Computed values

We ran RPBE + transition-state theory with a kT/h prefactor on a Si dangling bond (backed by three Si, a centre of the Pb family) near the interface of interface between SiO2 and Si(001) in model 3 (0.9 Å into the Si from interface 1, total charge 0, reaction: Si-H + HF → Si-F + H2) (remark: one path at one site in one model; the products have a lower arrangement; not checked against measurements) and found that its log10(k_rev/s⁻¹) with zero-point energy correction at 125 °C is -9.0 and its log10(k_rev/s⁻¹) with zero-point energy correction at 400 °C is 0.2.
We ran HISS + transition-state theory with a kT/h prefactor on a Si dangling bond back-bonded to three O atoms near the interface of SiO2 on Si0.5Ge0.5(001) strained to Si (3.6 Å into the amorphous SiO2 from interface 2, total charge 0, reaction: Si-H + HCl → Si-Cl + H2) (remark: one path at one site in one model; the products have a lower arrangement; not checked against measurements) and found that its log10(k_rev/s⁻¹) with zero-point energy correction at 125 °C is -15.2 and its log10(k_rev/s⁻¹) with zero-point energy correction at 400 °C is -3.5.
When a Si3≡Si• dangling bond near the HfO2/Si(001) interface (0.6 Å into the Si from interface 1, the upper (001) face of Si against HfO2, total charge 0, reaction: Si• + NH3 → Si-NH2 + H) is calculated with RPBE + transition-state theory with a kT/h prefactor (remark: one path at one site in one model; the bonds that change differ from those named; the released atom ends up bonded, not free; the products have a lower arrangement; not checked against measurements), the log10(k_rev/s⁻¹) with zero-point energy correction at 125 °C is 4.7 and the log10(k_rev/s⁻¹) with zero-point energy correction at 400 °C is 8.3.
We ran HISS + transition-state theory with a kT/h prefactor on a single nitrogen vacancy near the interface of fully strained Al0.25Ga0.75N on (0001)-oriented GaN (1.0 Å into the Al0.25Ga0.75N from interface 1, the Ga face, (0001), of GaN against Al0.25Ga0.75N, total charge +1, reaction: the N vacancy + H2 → 2 H on its cations) (remark: one path at one site in one model; not checked against measurements) and found that its log10(k_rev/s⁻¹) with zero-point energy correction at 125 °C is -14.3 and its log10(k_rev/s⁻¹) with zero-point energy correction at 400 °C is -2.9.
We ran HISS + transition-state theory with a kT/h prefactor on vacant O site near the junction of SiO2 with the (001) surface of Ge (0.5 Å into the amorphous SiO2 from interface 1, total charge +1, reaction: Si-H-Ge → Si-Ge + H on a nearby anion) (remark: one path at one site in one model; the products have a lower arrangement; not checked against measurements) and found that its log10(k_rev/s⁻¹) with zero-point energy correction at 125 °C is -10.8 and its log10(k_rev/s⁻¹) with zero-point energy correction at 400 °C is -0.9.
We ran r²SCAN+rVV10 + transition-state theory with a kT/h prefactor on a Ga dangling bond (backed by three As) near the interface of Al2O3 on In0.5Ga0.5As(110) (1.2 Å into the In0.5Ga0.5As from interface 1, the upper (110) face of In0.5Ga0.5As against Al2O3, total charge 0, reaction: Ga• + H2O → Ga-OH + H) (remark: one path at one site in one model; the released atom ends up bonded, not free; a carrier stays in the bands, so the reacting atoms have another charge; not checked against measurements) and found that its log10(k_rev/s⁻¹) with zero-point energy correction at 125 °C is 0.4 and its log10(k_rev/s⁻¹) with zero-point energy correction at 400 °C is 5.8.
When a regular Ge-Ge bond near the interface of nitrided GeO2 on Ge(001) (1.1 Å into the Ge from interface 2, total charge 0, reaction: among the atoms of Ge-Ge + NH3, a step that breaks Ge-N, Ge-Ge and N-H and forms Ge-H, Ge-H, Ge-O and Ge-N) is calculated with HSE06 + transition-state theory with a kT/h prefactor (remark: one path at one site in one model; a more direct path may be much lower; an end point may not be fully relaxed; more than one step, with one saddle converged; not checked against measurements), the log10(k_rev/s⁻¹) with zero-point energy correction at 125 °C is 1.6 and the log10(k_rev/s⁻¹) with zero-point energy correction at 400 °C is 6.5.